DFT results

Calculations on an O atom (bonded to 4 Ga; 3.44 Å from the defect) at an O vacancy holding two H (charge 0; as two H on metals; the missing O was bonded to 3 Ga; nearest metals Ga at 1.9 Å, Ga at 2.2 Å, Ga at 2.6 Å, Ga at 2.7 Å and Ga at 2.9 Å) in Ga2O3 (amorphous) with LAK on r²SCAN geometries (remark: such values missed their lab check; a learned potential made the glass) yield a nuclear quadrupole coupling constant C_Q of ¹⁷O of 2.33 MHz.
With HSE06 on r²SCAN geometries, we obtain for an O atom (bonded to 4 In; 2.86 Å from the defect) at an O vacancy holding one H (charge +1; as H on metal; the missing O was bonded to 4 In; nearest metals In at 2.2 Å, In at 2.2 Å, In at 2.4 Å, In at 2.6 Å and In at 3.6 Å) in amorphous In-Ga oxide (In:Ga = 2:1) (remark: such values missed their lab check; a learned potential made the glass) a nuclear quadrupole coupling constant C_Q of ¹⁷O of 3.09 MHz.
Calculations on an O atom (bonded to 4 In; 2.45 Å from the defect) at an O vacancy (charge +2; the missing O was bonded to 3 In and 1 Zn; nearest metals Zn at 2.1 Å, In at 2.4 Å, In at 2.5 Å, In at 2.6 Å and In at 3.1 Å) in amorphous In-Zn oxide (In:Zn = 5:1) with r2SCAN (remark: such values missed their lab check; a learned potential made the glass) yield a nuclear quadrupole coupling constant C_Q of ¹⁷O of -0.92 MHz and an asymmetry parameter η of the electric field gradient tensor of 0.21.
Calculations on an O atom (bonded to 3 In; 1.90 Å from the defect) at interstitial H (charge +1; as a hydroxyl; nearest metals Ga at 2.4 Å, In at 2.5 Å, In at 2.8 Å, In at 2.9 Å and In at 3.0 Å) in amorphous In-Ga-Zn-O (In:Ga:Zn = 3:2:1) with HSE06 on r²SCAN geometries (remark: such values missed their lab check; a learned potential made the glass) yield a nuclear quadrupole coupling constant C_Q of ¹⁷O of 3.86 MHz.
Calculations on an O atom (bonded to 1 In and 3 Zn at 1.93 to 2.20 Å) in amorphous In-Ga-Zn-O (In:Ga:Zn = 2:1:3) (quenched, defect-free, sample ID 7) with r²SCAN with semicore states (remark: such values missed their lab check; a learned potential made the glass) yield a nuclear quadrupole coupling constant C_Q of ¹⁷O of -1.67 MHz.
Calculations on an O atom (bonded to 1 In and 3 Zn; 3.13 Å from the defect) at an O vacancy (charge 0; the missing O was bonded to 4 Zn; nearest metals Zn at 1.7 Å, Zn at 1.7 Å, Zn at 1.8 Å, Zn at 2.4 Å and Zn at 3.2 Å) in a-In-Zn-O (cation ratio In:Zn = 1:5) with HSE06 on r²SCAN geometries (remark: such values missed their lab check; a learned potential made the glass; the sign means little, as η is near 1) yield a nuclear quadrupole coupling constant C_Q of ¹⁷O of 1.92 MHz.
With r2SCAN, we obtain for an O atom (bonded to 3 In; 3.57 Å from the defect) at an O vacancy holding two H (charge 0; as two H on metals; the missing O was bonded to 4 In; nearest metals In at 2.1 Å, In at 2.2 Å, In at 2.4 Å, In at 2.9 Å and In at 3.9 Å) in In2O3 (amorphous) (remark: such values missed their lab check; a learned potential made the glass) a nuclear quadrupole coupling constant C_Q of ¹⁷O of 5.55 MHz and an asymmetry parameter η of the electric field gradient tensor of 0.58.
Calculations on an O atom (bonded to 2 Ga and 2 Zn; to 2 Ga and 1 Zn without the defect; 3.34 Å from the defect) at an O vacancy (charge 0; the missing O was bonded to 1 Ga and 2 Zn; nearest metals Zn at 1.6 Å, Ga at 1.6 Å, Zn at 2.1 Å, Zn at 3.3 Å and Ga at 3.3 Å) in amorphous In-Ga-Zn oxide (In:Ga:Zn = 1:1:2) with r2SCAN (remark: such values missed their lab check; a learned potential made the glass; includes a lasting rearrangement of the glass) yield a nuclear quadrupole coupling constant C_Q of ¹⁷O of 4.12 MHz and an asymmetry parameter η of the electric field gradient tensor of 0.23.
Calculations on an O atom (bonded to 2 Ga and 1 Zn; 3.86 Å from the defect) at interstitial H (charge -1; as a hydroxyl; nearest metals Zn at 2.4 Å, In at 2.6 Å, Ga at 2.6 Å, Ga at 2.6 Å and Zn at 2.7 Å) in amorphous In-Ga-Zn-O (In:Ga:Zn = 1:3:6) with LAK on r²SCAN geometries (remark: such values missed their lab check; a learned potential made the glass; metals trap two of the electrons, and in HSE06 such forms are almost never as stable as charge +1) yield a nuclear quadrupole coupling constant C_Q of ¹⁷O of 4.88 MHz.
With HSE06 on r²SCAN geometries, we obtain for an O atom (bonded to 1 In, 1 Ga and 1 Zn; 3.78 Å from the defect) at an O vacancy holding one H (charge +1; as H on metal; the missing O was bonded to 1 In and 2 Ga; nearest metals Ga at 1.7 Å, In at 2.7 Å, Ga at 2.9 Å, Ga at 3.0 Å and Zn at 3.1 Å) in amorphous In-Ga-Zn-O (In:Ga:Zn = 1:2:1) (remark: such values missed their lab check; a learned potential made the glass) a nuclear quadrupole coupling constant C_Q of ¹⁷O of -5.23 MHz.
With HSE06 on r²SCAN geometries, we obtain for an O atom (bonded to 1 Ga and 3 Zn; 3.31 Å from the defect) at an O vacancy with one H 2.8 Å away (charge -1; as H on metal; the missing O was bonded to 2 Ga and 1 Zn; the metals nearest to the vacant site are Ga at 1.5 Å, Zn at 1.9 Å, Ga at 2.1 Å, Zn at 3.3 Å and Ga at 3.4 Å) in a-Ga-Zn-O (cation ratio Ga:Zn = 1:1) (remark: such values missed their lab check; a learned potential made the glass; metals trap two of the electrons) a nuclear quadrupole coupling constant C_Q of ¹⁷O of -3.42 MHz.
Calculations on an O atom (bonded to 2 In and 2 Zn at 1.95 to 2.48 Å) in a-In-Zn-O (cation ratio In:Zn = 1:2) (quenched, defect-free, sample ID 6) with LAK on r²SCAN geometries (remark: such values missed their lab check; a learned potential made the glass) yield a nuclear quadrupole coupling constant C_Q of ¹⁷O of 1.99 MHz.
Calculations on an O atom (bonded to 1 In, 1 Ga and 1 Zn at 1.84 to 2.12 Å) in amorphous In-Ga-Zn oxide (In:Ga:Zn = 3:1:1) (defect-free, quenched sample 8) with r²SCAN with semicore states (remark: such values missed their lab check; a learned potential made the glass) yield a nuclear quadrupole coupling constant C_Q of ¹⁷O of -3.27 MHz.
Calculations on an O atom (bonded to 1 Ga and 2 Zn; 2.75 Å from the defect) at interstitial H (charge -1; as H on metal; nearest metals Ga at 1.7 Å, Zn at 1.7 Å, Ga at 2.6 Å, Zn at 2.9 Å and Zn at 3.3 Å) in amorphous Ga-Zn oxide (Ga:Zn = 1:2) with LAK on r²SCAN geometries (remark: such values missed their lab check; a learned potential made the glass; usually not the lowest form at this charge) yield a nuclear quadrupole coupling constant C_Q of ¹⁷O of 5.54 MHz.
Calculations on an O atom (bonded to 3 Ga; 3.81 Å from the defect) at interstitial H (charge -1; as a hydroxyl; nearest metals Ga at 2.4 Å, Ga at 2.5 Å, Ga at 2.5 Å, Ga at 2.7 Å and Ga at 2.8 Å) in a-In-Ga-O (cation ratio In:Ga = 1:5) with r2SCAN (remark: such values missed their lab check; a learned potential made the glass; metals trap two of the electrons, and in HSE06 such forms are almost never as stable as charge +1) yield a nuclear quadrupole coupling constant C_Q of ¹⁷O of 4.67 MHz and an asymmetry parameter η of the electric field gradient tensor of 0.59.
Calculations on an O atom (bonded to 1 Ga and 3 Zn at 1.87 to 2.00 Å) in amorphous In-Ga-Zn-O (In:Ga:Zn = 1:1:4) (quenched, defect-free, sample ID 5) with LAK on r²SCAN geometries (remark: such values missed their lab check; a learned potential made the glass) yield a nuclear quadrupole coupling constant C_Q of ¹⁷O of 2.05 MHz.
With r²SCAN with semicore states, we obtain for an O atom (bonded to 2 In and 1 Ga at 1.84 to 2.24 Å) in a-In-Ga-O (cation ratio In:Ga = 1:1) (quenched, defect-free, sample ID 6) (remark: such values missed their lab check; a learned potential made the glass) a nuclear quadrupole coupling constant C_Q of ¹⁷O of 4.56 MHz.
With HSE06 on r²SCAN geometries, we obtain for an O atom (bonded to 2 In and 2 Zn; 3.28 Å from the defect) at an O vacancy holding two H (charge 0; as two H on metals; the missing O was bonded to 4 Zn; nearest metals Zn at 1.7 Å, Zn at 2.0 Å, Zn at 2.5 Å, Zn at 3.1 Å and Zn at 3.4 Å) in a-In-Zn-O (cation ratio In:Zn = 1:3) (remark: such values missed their lab check; a learned potential made the glass; includes a lasting rearrangement of the glass; the sign means little, as η is near 1) a nuclear quadrupole coupling constant C_Q of ¹⁷O of -1.64 MHz.
Calculations on an O atom (bonded to 4 In; 3.20 Å from the defect) at an O vacancy holding two H (charge 0; as two H on metals; the missing O was bonded to 2 In and 1 Ga; nearest metals In at 1.8 Å, In at 2.1 Å, Ga at 2.9 Å, In at 3.2 Å and In at 3.5 Å) in amorphous In-Ga-Zn oxide (In:Ga:Zn = 10:1:1) with HSE06 on r²SCAN geometries (remark: such values missed their lab check; a learned potential made the glass) yield a nuclear quadrupole coupling constant C_Q of ¹⁷O of -1.08 MHz.
With r2SCAN, we obtain for an O atom (bonded to 2 Ga; 3.34 Å from the defect) at interstitial H (charge +1; as a hydroxyl; nearest metals Ga at 2.5 Å, In at 2.7 Å, In at 2.9 Å, Zn at 3.1 Å and Ga at 3.1 Å) in amorphous In-Ga-Zn oxide (In:Ga:Zn = 2:3:1) (remark: such values missed their lab check; a learned potential made the glass) a nuclear quadrupole coupling constant C_Q of ¹⁷O of -5.36 MHz and an asymmetry parameter η of the electric field gradient tensor of 0.65.
With r²SCAN with semicore states, we obtain for an O atom (bonded to 3 In and 1 Zn at 2.06 to 2.37 Å) in a-In-Zn-O (cation ratio In:Zn = 2:1) (quenched, defect-free, sample ID 6) (remark: such values missed their lab check; a learned potential made the glass) a nuclear quadrupole coupling constant C_Q of ¹⁷O of 2.46 MHz.
Calculations on an O atom (bonded to 3 Ga and 1 Zn; 3.95 Å from the defect) at an O vacancy with one H 3.1 Å away (charge -1; as H on metal; the missing O was bonded to 3 Ga; the metals nearest to the vacant site are Ga at 1.6 Å, Ga at 2.3 Å, Ga at 2.6 Å, Ga at 3.0 Å and Zn at 3.2 Å) in amorphous In-Ga-Zn-O (In:Ga:Zn = 1:4:1) with LAK on r²SCAN geometries (remark: such values missed their lab check; a learned potential made the glass; it may ionize in a larger cell; metals trap two of the electrons, and in HSE06 such forms are almost never as stable as charge +1; includes a lasting rearrangement of the glass) yield a nuclear quadrupole coupling constant C_Q of ¹⁷O of 2.04 MHz.
With r2SCAN, we obtain for an O atom (bonded to 4 Zn; 2.85 Å from the defect) at two interstitial H from a split H2 (charge 0; as one H on metal and a hydroxyl; the metals nearest to either H are Zn at 1.7 Å, Zn at 1.8 Å, In at 2.7 Å, Zn at 2.7 Å and Zn at 2.7 Å) in amorphous In-Ga-Zn-O (In:Ga:Zn = 5:1:6) (remark: such values missed their lab check; a learned potential made the glass) a nuclear quadrupole coupling constant C_Q of ¹⁷O of 1.92 MHz and an asymmetry parameter η of the electric field gradient tensor of 0.89.
Calculations on an O atom (bonded to 1 Ga and 2 Zn at 1.84 to 2.00 Å) in amorphous Ga-Zn oxide (Ga:Zn = 1:5) (defect-free, quenched sample 7) with r²SCAN with semicore states (remark: such values missed their lab check; a learned potential made the glass) yield a nuclear quadrupole coupling constant C_Q of ¹⁷O of 3.46 MHz.
Calculations on an O atom (bonded to 1 Ga and 2 Zn at 1.81 to 1.96 Å) in amorphous Ga-Zn oxide (Ga:Zn = 5:1) (defect-free, quenched sample 6) with r²SCAN with semicore states (remark: such values missed their lab check; a learned potential made the glass) yield a nuclear quadrupole coupling constant C_Q of ¹⁷O of 5.34 MHz.
Calculations on an O atom (bonded to 3 Ga; 3.73 Å from the defect) at an O vacancy holding one H (charge +1; as H on metal; the missing O was bonded to 2 Ga and 1 Zn; nearest metals Zn at 1.7 Å, Ga at 1.8 Å, Ga at 3.1 Å, Ga at 3.3 Å and Ga at 3.3 Å) in a-Ga-Zn-O (cation ratio Ga:Zn = 2:1) with LAK on r²SCAN geometries (remark: such values missed their lab check; a learned potential made the glass) yield a nuclear quadrupole coupling constant C_Q of ¹⁷O of 3.72 MHz.
With LAK on r²SCAN geometries, we obtain for an O atom (bonded to 1 In and 2 Ga; 2.88 Å from the defect) at an O vacancy (charge 0; the missing O was bonded to 2 In and 1 Ga; nearest metals Ga at 1.6 Å, In at 1.8 Å, In at 2.5 Å, In at 3.3 Å and In at 3.5 Å) in amorphous In-Ga-Zn-O (In:Ga:Zn = 4:1:1) (remark: such values missed their lab check; a learned potential made the glass) a nuclear quadrupole coupling constant C_Q of ¹⁷O of 4.43 MHz.
With HSE06 on r²SCAN geometries, we obtain for an O atom (bonded to 2 In, 1 Ga and 1 Zn; 3.91 Å from the defect) at interstitial H (charge +1; as a hydroxyl; nearest metals In at 2.6 Å, Zn at 2.7 Å, In at 2.7 Å, Ga at 2.7 Å and In at 3.0 Å) in amorphous In-Ga-Zn-O (In:Ga:Zn = 2:1:2) (remark: such values missed their lab check; a learned potential made the glass) a nuclear quadrupole coupling constant C_Q of ¹⁷O of -2.97 MHz.
With LAK on r²SCAN geometries, we obtain for an O atom (bonded to 4 In; 3.10 Å from the defect) at an O vacancy holding one H (charge -1; as H on metal; the missing O was bonded to 3 In; nearest metals In at 2.1 Å, In at 2.2 Å, In at 2.3 Å, Zn at 3.1 Å and Zn at 3.2 Å) in a-In-Zn-O (cation ratio In:Zn = 1:1) (remark: such values missed their lab check; a learned potential made the glass; it may ionize in a larger cell; metals trap two of the electrons, and in HSE06 such forms are almost never as stable as charge +1) a nuclear quadrupole coupling constant C_Q of ¹⁷O of -3.91 MHz.
Calculations on an O atom (bonded to 1 In, 1 Ga and 2 Zn at 1.85 to 2.23 Å) in a-InGaZnO4 (cooling rate 3 K/ps) (quenched, defect-free, sample ID 6) with r²SCAN with semicore states (remark: such values missed their lab check; a learned potential made the glass) yield a nuclear quadrupole coupling constant C_Q of ¹⁷O of -2.27 MHz.
With r2SCAN, we obtain for an O atom (bonded to 1 In, 1 Ga and 2 Zn; 3.69 Å from the defect) at an O vacancy (charge 0; the missing O was bonded to 3 Ga; nearest metals Ga at 1.6 Å, Ga at 2.5 Å, Zn at 2.6 Å, Ga at 2.6 Å and Ga at 3.3 Å) in amorphous In-Ga-Zn-O (In:Ga:Zn = 1:3:2) (remark: such values missed their lab check; a learned potential made the glass) a nuclear quadrupole coupling constant C_Q of ¹⁷O of 3.73 MHz and an asymmetry parameter η of the electric field gradient tensor of 0.08.
Calculations on an O atom (bonded to 3 In and 1 Zn; 3.59 Å from the defect) at interstitial H (charge -1; as a hydroxyl; nearest metals In at 2.5 Å, In at 2.5 Å, Zn at 2.5 Å, In at 2.6 Å and In at 2.7 Å) in amorphous In-Ga-Zn-O (In:Ga:Zn = 5:1:3) with HSE06 on r²SCAN geometries (remark: such values missed their lab check; a learned potential made the glass; it may ionize in a larger cell; metals trap two of the electrons, and in HSE06 such forms are almost never as stable as charge +1; includes a lasting rearrangement of the glass) yield a nuclear quadrupole coupling constant C_Q of ¹⁷O of -2.58 MHz.